3C-SiC in F4̄3m, Ba_C, charge +4, no free-carrier scattering, 1e20 defects/cm³ by PBEsol (partly with r²SCAN force constants) + T-matrix and Boltzmann transport (remark: the same calculation in r2SCAN missed its lab check on dopants that give free carriers; the defect's scattering is probably a little low; from a small supercell, whose images affect the defect strongly) -> decrease in the lattice contribution to the thermal conductivity at room temperature 72 %, excess thermal resistivity at room temperature 5.2 m K/kW
cubic BN in F4̄3m, P_B, neutral, 1e20 defects/cm³ by HSE06 (partly with r²SCAN force constants) + T-matrix and Boltzmann transport (remark: the same calculation in r2SCAN missed its lab check; from a small supercell, whose images affect the defect strongly) -> decrease in the lattice contribution to the thermal conductivity at room temperature 55 %, excess thermal resistivity at room temperature 1.4 m K/kW